HgZrNSb in P3m1 by DFT-PBE (remark: doubtful) => density of states N(E) averaged over approximately E_F ± 0.2 eV 0.187 states/eV per atom
TiS2 in P-3m1 by PBE+D3(BJ) => density of states N(E) averaged over approximately E_F ± 0.2 eV 0.176 states/eV per atom, average electron speed at the Fermi level 3.320 10⁵ m/s
ZrMoS4 in P-6m2 by DFT (LDA) (remark: doubtful) => density of states N(E) averaged over approximately E_F ± 0.2 eV 0.185 states/eV per atom
CoAl in R-3m, -1.5% uniaxial strain along [11-20] by DFT-PBEsol => density of states N(E) averaged over approximately E_F ± 0.2 eV 0.904 states/eV per atom, average electron speed at the Fermi level 3.442 10⁵ m/s, degree of spin polarisation around E_F -26.57 %, maximum local spin moment 0.634 μB, E_strain 1.543 meV/atom, uniaxial stress (tension positive) -2.762 GPa
Ba3Zr3Sn2C2 in P-4m2 by DFT-PBEsol => density of states N(E) averaged over approximately E_F ± 0.2 eV 0.625 states/eV per atom
AlCNi3 in Pm-3m, +3% uniaxial strain along [110] by DFT (LDA) => density of states N(E) averaged over approximately E_F ± 0.2 eV 0.423 states/eV per atom
2H-gold by DFT-PBEsol => density of states N(E) averaged over approximately E_F ± 0.2 eV 0.303 states/eV per atom, average electron speed at the Fermi level 12.68 10⁵ m/s
ordered Ta0.5Nb0.5Cr2 in F-43m by WC => density of states N(E) averaged over approximately E_F ± 0.2 eV 1.088 states/eV per atom
CaRu2ZrO6 in R32 by DFT-PBEsol => density of states N(E) averaged over approximately E_F ± 0.2 eV 0.552 states/eV per atom, degree of spin polarisation around E_F -43.41 %, maximum local spin moment 0.528 μB
marcasite-type cobalt diantimonide, uniaxially strained by +2% along [010] by DFT-PBE => density of states N(E) averaged over approximately E_F ± 0.2 eV 0.316 states/eV per atom
Fe2Co3Pt3 in P-4m2, lattice fixed to that of Fe2Co3Ni3 by DFT-PBEsol (remark: doubtful) => density of states N(E) averaged over approximately E_F ± 0.2 eV 1.131 states/eV per atom
HfSi2N3 in I4/mmm by WC => density of states N(E) averaged over approximately E_F ± 0.2 eV 0.442 states/eV per atom
Ge2SiC in Pmm2, uniaxially strained by -2% along [010] by RPBE => density of states N(E) averaged over approximately E_F ± 0.2 eV 0.236 states/eV per atom, average electron speed at the Fermi level 9.133 10⁵ m/s
Ca3VCAs2 in P-6m2 by DFT-PBE => density of states N(E) averaged over approximately E_F ± 0.2 eV 0.563 states/eV per atom, degree of spin polarisation around E_F 24.54 %, maximum local spin moment 1.652 μB
HfTa2 in Fd-3m by LDA+SOC => density of states N(E) averaged over approximately E_F ± 0.2 eV 1.816 states/eV per atom
Co2PtNi2 in R3m, biaxially strained by +2.4% in the (0001) plane by DFT-PBEsol => density of states N(E) averaged over approximately E_F ± 0.2 eV 1.292 states/eV per atom, degree of spin polarisation around E_F -73.93 %, maximum local spin moment 1.786 μB, mean in-plane normal stress in the tension-positive convention 10.44 GPa
AgMo3 in Cmmm by PW91 => density of states N(E) averaged over approximately E_F ± 0.2 eV 0.691 states/eV per atom, average electron speed at the Fermi level 5.633 10⁵ m/s
B1 argentous fluoride, uniaxially strained by -2.4% along [001] by DFT-PBEsol (remark: doubtful) => density of states N(E) averaged over approximately E_F ± 0.2 eV 0.228 states/eV per atom
MnCuTe2 in P4/mmm by DFT-r2SCAN (remark: doubtful) => density of states N(E) averaged over approximately E_F ± 0.2 eV 0.376 states/eV per atom, average electron speed at the Fermi level 7.763 10⁵ m/s
SnPb4Se5 in I-4m2 by DFT-r2SCAN => density of states N(E) averaged over approximately E_F ± 0.2 eV 0.194 states/eV per atom
SnCd4S4Se in R3m, lattice fixed to that of SnGe4S4Se by rev-vdW-DF2 => density of states N(E) averaged over approximately E_F ± 0.2 eV 0.105 states/eV per atom
Ni2Ge in P63/mmc by PW91 => density of states N(E) averaged over approximately E_F ± 0.2 eV 0.631 states/eV per atom
Fe2PtNi in P2/m by DFT-PBE => density of states N(E) averaged over approximately E_F ± 0.2 eV 0.888 states/eV per atom, average electron speed at the Fermi level 3.091 10⁵ m/s, degree of spin polarisation around E_F -58.69 %, maximum local spin moment 2.812 μB
nickeline (nickel monoarsenide) in P6_3/mmc, uniaxially strained by +0.75% along [11-20] by DFT (LDA) => density of states N(E) averaged over approximately E_F ± 0.2 eV 0.573 states/eV per atom, E_strain 0.245 meV/atom, uniaxial stress (tension positive) 0.762 GPa
CoCu2Ni in Cmmm by DFT-PBEsol => density of states N(E) averaged over approximately E_F ± 0.2 eV 1.256 states/eV per atom, average electron speed at the Fermi level 2.343 10⁵ m/s, degree of spin polarisation around E_F -66.66 %, maximum local spin moment 1.643 μB
Si5C3 in Cm, -0.8% biaxial strain in the (001) plane by DFT-PBE => density of states N(E) averaged over approximately E_F ± 0.2 eV 0.116 states/eV per atom
Ti2NiAl5 in P2, pressure: 8 GPa by DFT (LDA) => density of states N(E) averaged over approximately E_F ± 0.2 eV 0.563 states/eV per atom
Nb3Ni3GeSi2 in P-62m, pressure: 12 GPa by PW91 => density of states N(E) averaged over approximately E_F ± 0.2 eV 0.780 states/eV per atom
Re3B in Cmcm, -1.5% biaxial strain in the (001) plane by SCAN => density of states N(E) averaged over approximately E_F ± 0.2 eV 0.530 states/eV per atom
FePtNi6 in P4/mmm, under uniaxial strain of +1.5% in the [001] direction, other dimensions fixed by DFT-PBE => density of states N(E) averaged over approximately E_F ± 0.2 eV 1.279 states/eV per atom, degree of spin polarisation around E_F -68.50 %, maximum local spin moment 2.894 μB, E_strain 2.044 meV/atom, uniaxial stress (tension positive) 3.945 GPa
La2RuAlO6 in I4/m, biaxially strained by -0.75% in the (001) plane by DFT-PBE => density of states N(E) averaged over approximately E_F ± 0.2 eV 0.427 states/eV per atom, degree of spin polarisation around E_F -89.06 %, maximum local spin moment 0.750 μB
ScC in Fm-3m, on the lattice of NbC by rSCAN => density of states N(E) averaged over approximately E_F ± 0.2 eV 0.585 states/eV per atom, average electron speed at the Fermi level 6.587 10⁵ m/s